DFT results

compound	space group	case	theory	surface energy [J/m²]
rutile GeO2	P42/mnm	(100) surface, 11.2 Å film	PBE	0.8